## Cs₂Se₅ (P2₁2₁2₁)
r²SCAN+rVV10 results
electron effective mass: 1.20 electron masses

## La₂Ru₃RhSi₄ (P-4m2)
r²SCAN results
states at the Fermi level: 0.43 per eV per atom

## Ba₂Sc₂Sb₂S (I4/mmm)
r²SCAN+rVV10 results
volume: 30.2 Å³ per atom

## CsLiNp₂Se₄ (Cmcm)
r²SCAN+rVV10 results
quadrupole coupling size (Li): 0.062 MHz
highest NQR line (Li): 0.031 MHz

## CsNaFeBr4 (P-1)
HSE results
theoretical band gap: 3.57 eV

## Zr2AuO (Cmcm)
r²SCAN results
mean Bader charge (Zr): 1.46 e
mean Bader charge (Au): -1.39 e
mean Bader charge (O): -1.53 e

## Mg2CoI6 (P-31m)
r²SCAN+U+rVV10 results
magnetic moment: 0.00 μB per atom

## BaMn₂Ti₂O₇ (Imm2)
r²SCAN+U results
shear modulus: 39.5 GPa
Young's modulus: 106 GPa
Poisson ratio: 0.33
density: 4.70 g/cm³
hydrostatic bulk modulus: 94.6 GPa
universal anisotropy index: 1.9

## Y2Sc4C3S3 (C2/c)
r²SCAN results
distance to the next valence band: 0.00 eV

## CeCo₉Ge₄ (I4/mcm)
r²SCAN results
electrons per atom (filled shells, Ge 4s): 1.4
band centre from the Fermi level (filled shells, Ge 4s): -9.62 eV
electrons per atom (filled shells, Ge 4p): 3.1
band centre from the Fermi level (filled shells, Ge 4p): -4.12 eV

## ScMgRh₂ (Fm-3m)
r²SCAN results
bulk modulus: 141 GPa

## SrBi(CO₃)₂ (C2/c)
HSE results
theoretical band gap with spin-orbit coupling: 0.00 eV